First-principles data

formula  system  theory  remark  result
a-InGaZnO4 (cooling rate 270 K/ps)  O atom (bonded to 2 In and 1 Zn; 3.87 Å from the defect) at an O vacancy (charge 0; the missing O was bonded to 1 In, 1 Ga and 2 Zn; nearest metals Ga at 1.7 Å, In at 1.8 Å, Zn at 2.5 Å, Zn at 2.6 Å and Ga at 3.4 Å)  DFT-r2SCAN  not checked against measurements; a learned potential made the glass; with the core hole its sign may differ  initial-state O 1s core-level shift (CLS) from the mean O binding energy in the defect-free film -0.58 eV; initial-state chemical shift of the O 1s XPS binding energy from the same atom's defect-free value -0.09 eV
amorphous SiO2 with 4.1 OH per nm²  etch step (*O)SiF3 + HF(g) + HF(g) → *OH + HF(g) + SiF4(g) (HF breaking the last Si-O back bond, with a second HF as the proton's relay; once the site has reacted with 2 HF), at a site where one Si atom starts bonded to F at 1.56, F at 1.57, F at 1.57, O at 1.60 Å, 1.45 nm² cell  ωB97M-V//r2SCAN+rVV10  r2SCAN+rVV10 missed its lab check on barriers; a better way to the gas may need less; a higher saddle may lie on the way; one patch of a glass that a learned potential made; one site of one small amorphous model; the surface is metastable, as it has a lower form  effective activation energy Ea,eff (largest uphill climb from any state to a later one, desorption included) 1.03 eV
Nb in place of one Si atom 1.4 Å below the Si-terminated NiSi2(111) surface  -  BEEF-vdW on rescaled rev-vdW-DF2 geometries  the same calculation in rev-vdW-DF2 missed its lab check on pure metals  ΔE_sub (Nb from Nb(s), Si to Si(s)) 0.96 eV; segregation energy ΔE_seg referenced to a like site 4.6 Å beneath the surface (negative values favour this site) 0.30 eV
a-HfO2 slab with 6.7 surface OH per nm²  reaction O-H* + Hf(NEtMe)4 → O-Hf(NEtMe)3* + HNEtMe (Hf(NEtMe)4 = tetrakis(ethylmethylamido)hafnium) at a full inhibitor layer of trimethoxy(propyl)silane (bound by Si(nPr)(OMe)3 + H* → SiC5H13O2* + CH4O; 2.5 per nm²), 1.19 nm² supercell, gas pressure 10 Pa  transition-state theory on optB88-vdW//r2SCAN+rVV10  not checked against measurements; from a constrained structure, not a true saddle; one patch of a glass that a learned potential made; with estimated vibrations  log10(k/s⁻¹) from the adsorbed state at 250 °C -28.1
gaseous BiBr  name: bismuth monobromide  ωB97X-D3(BJ)  -  Bi–Br distance 2.552 angstrom
gas-phase silylation MoH2Cp2 + SiH2Cl2 → MoH(SiHCl2)Cp2 + H2  -  r2SCAN-D4//ωB97X-D3(BJ)  not checked against measurements  ΔHr(T = 298 K) -60.5 kJ/mol
thermal ALD of Ru on Ru(0001) from Ru(EtCp)(dmpd), then O2, then NH3  doses: 10 Pa for 2 s then 100 Pa for 10 s then 100 Pa for 10 s, with 5 s purges, dmpd: 2,4-dimethylpentadienyl  a mean-field microkinetic model on r2SCAN+rVV10//rev-vdW-DF2 (worse than guessing on published processes)  this model missed its lab check; the model has no sink for the precursor's carbon, so any that stays limits growth; self-limited growth  net Ru GPC at 400 °C 1.4 atoms/nm²
gas-phase dissociation HfCpCl3⁺ → HfCpCl2 + Cl⁺  -  ωB97M-V//ωB97X-D3(BJ)  not checked against measurements  dissociation energy D_0 8.72 eV
Σ13 (431)[-111] symmetric tilt grain boundary in bcc Mo  -  LAK + Landauer transport  the same calculation in r2SCAN missed its lab check  Sharvin-corrected specific resistance 0.855 fΩ m²; mean probability of electron backscattering at the interface 49.3 %; Landauer–Büttiker conductance per unit area 0.5764 ×10¹⁵ S/m²
Si(100)-(2×1), with one H on each dimer atom  surface Si atom (bonded to 3 Si, and to Al of the adsorbate; level with the adsorbate-free surface's top heavy atom) beside the adsorbed product of the step Si-H* + AlMe3 → Si-AlMe2* + CH4, coverage 0.85 per nm²  HSE06 ΔSCF on r2SCAN+rVV10 geometries  its lab check passed, but had no case like this; the product may have lower forms  Si 2p3/2 BE (vs. E_vac of the adsorbate-free surface, one-point calibration to experiment) 103.72 eV; Si 2p3/2 binding energy shift relative to the substrate peak -0.19 eV
polar orthorhombic (Pca21) HfO2 with In on 3.12% of the cation sites and Ta on 3.12% of the cation sites  stress-free, one quasi-random Hf30InTaO64 cell, single domain, axis 1 the long one and 3 along the polarization as counted from fluorite  DFT-PBEsol  not checked against measurements  piezoelectric strain coefficient d33 -2.0 pm/V; piezoelectric strain coefficient d31 -3.1 pm/V; piezoelectric strain coefficient d32 -1.7 pm/V; piezoelectric strain coefficient d15 -2.7 pm/V; piezoelectric strain coefficient d24 7.5 pm/V; d33,f with in-plane substrate clamping, along c -3.49 pm/V
initially bare Ge(100), with buckled dimers (p(2×2)), after adsorbing 3.1 HF per nm²  removal of one surface atom as GeF2(g), 1.28 nm² cell  r2SCAN+rVV10  not checked against measurements; an upper bound  E_removal (easiest site found, any ligands from the surface) 3.48 eV